Computed values

With r2SCAN+U, we obtain for uranium americium oxide (UAm3O7) in Cmcm a me* of 12.00 m_e.

Calculations on lanthanum silicide (La3Si) in Cmcm with r²SCAN yield a lanthanum 5d density of states at the Fermi energy per eV per lanthanum atom of 0.64, a lanthanum 4f density of states at the Fermi energy per eV per lanthanum atom of 0.066 and a silicon 3p density of states at the Fermi energy per eV per silicon atom of 0.16.

Calculations on SrAg2MnV2O8 in C2/c with r2SCAN+U yield an effective density of states for holes at T = 300 K of 1.7e+20 cm^-3, an energy offset ΔE to the next same-spin valence band of 0.00 eV and an energy distance to the opposite-spin VBM of 0.64 eV.

With HSE06, we obtain for CaCuGe2O6 in C2/c a calculated band gap of 3.57 eV.

Calculations on Rh5GaAl4 in P4/mmm with r²SCAN yield a DOS at the Fermi level of 0.21 per eV per atom.

With r²SCAN, we obtain for GeIrS in P21/c a ⟨V_Bader⟩(Ge) of 14.1 Å³, a ⟨V_Bader⟩(Ir) of 18.1 Å³ and a ⟨V_Bader⟩(S) of 17.9 Å³.

With r2SCAN+U, we obtain for manganese indium fluoride (MnInF6) in P-1 a principal EFG component Vzz at the Mn site of -9.14 ×10²¹ V/m², a ηQ(Mn) of 0.05, an absolute value of eQV_zz/h at the manganese nucleus of 72.9 MHz, a highest Mn NQR frequency of 21.9 MHz, a principal EFG component Vzz at the In site of -11.1 ×10²¹ V/m² and a ηQ(In) of 0.08.

Calculations on Cs2KSn2Br7 in I4/mmm with r2SCAN+rVV10 shifted to the HSE06 gap yield a calculated absorption onset relative to the band gap of 0.00 eV, a direct absorption edge (α = 10 μm⁻¹) of 2.05 eV, an α at 589 nm (direct transitions only) of 11 per μm and an ideal PCE at 0.5 μm absorber thickness (direct transitions only) of 33.4 %.

Calculations on 3R-Ta2CS2 with r2SCAN+rVV10 yield a wavelength at the reflectance minimum of 630 nm and a dip reflectance of 22 %.

With r²SCAN, we obtain for AgCO2 in P21/c an energy separation between the two highest valence bands of 0.00 eV.

With r2SCAN+rVV10, we obtain for cesium zinc aluminum arsenide (CsZnAlAs2) in Cmme a m*h,a of 0.32 m_e, a hole effective mass along the c axis of 2.2 m_e and a mh* (∥ b) of 3.8 m_e.

With r²SCAN, we obtain for barium palladium gallium arsenide (Ba2Pd6GaAs) in R-3m an imaginary part of the interband dielectric function at 0.5 eV of 26, an imaginary part of the interband dielectric function at 0.75 eV of 34, an imaginary part of the interband dielectric function at 1 eV of 34, an imaginary part of the interband dielectric function at 1.25 eV of 24, an imaginary part of the interband dielectric function at 1.5 eV of 20 and an imaginary part of the interband dielectric function at 2 eV of 16.

With r²SCAN, we obtain for yttrium magnesium rhodium antimonide (YMgRh4Sb2) in R-3m a DOS at the Fermi level of 0.53 per eV per atom.

Calculations on nickel iridium selenide (NiIr2Se4) in Fd-3m with r²SCAN yield a nearest-neighbour bond length d(Ni–Se) of 2.32 angstrom and a nearest-neighbour bond length d(Ir–Se) of 2.49 angstrom.

With r²SCAN, we obtain for magnesium palladium telluride (Mg2Pd8Te) in Immm an average Bader charge of Mg of 1.60 e, an average Bader charge of Pd of -0.46 e and an average Bader charge of Te of 0.46 e.

With r²SCAN, we obtain for quartz-type GeO2 a m* of holes parallel to the (001) plane of 14 m_e and a hole effective mass along the c axis of 4.4 m_e.

Calculations on Ni2Ru4Pt3 intermetallic in C2/m with r²SCAN yield a magnetic moment per atom of 0.00 μB per atom.

Calculations on nickel palladium chloride (NiPdCl6) in P-31c with HSE06 yield a largest absolute integrated magnetization in any Ni atomic sphere of 1.68 μB.

With r2SCAN+rVV10, we obtain for C12H12CoN10O10S2 in P-1 an electron effective mass me* (5° off the b-axis) of 5.4 m_e and an electron effective mass at 12° from the a axis of 23 m_e.

Calculations on Li4MnAlO6 in C2 with r2SCAN+U yield a nearest-neighbour bond length d(Mn–O) of 1.88 angstrom, a nearest-neighbour bond length d(Al–O) of 1.89 angstrom and a nearest-neighbour bond length d(Li–O) of 1.99 angstrom.

Calculations on HfCoIn intermetallic in Cmcm with r²SCAN yield a volume-normalized absorption cross section of a small nanosphere in water (400–700 nm) of 13 μm²/μm³ and a volume-normalized absorption cross section of a small nanosphere in water (700–1350 nm) of 5.3 μm²/μm³.

With r²SCAN, we obtain for YCuZnGe2 in I-4m2 an occupation n_4d per Y atom of 2.3, a barycentre of the filled part of the Y 4d band referenced to the Fermi energy of -3.14 eV, an occupation n_3d per Cu atom of 9.7, a barycentre of the filled part of the Cu 3d band referenced to the Fermi energy of -3.89 eV, an occupation n_3d per Zn atom of 9.9 and a barycentre of the filled part of the Zn 3d band referenced to the Fermi energy of -8.39 eV.

Calculations on GdAu2 intermetallic in I4/mmm with r²SCAN yield a Gd spin moment magnitude (with SOC) of 7.06 μB.

With r2SCAN+U, we obtain for MgMnP2O7 in C2 an electron effective mass at 13° from the a axis of 0.52 m_e, an electron effective mass along b of 0.57 m_e and a me* (13° from c*) of 0.61 m_e.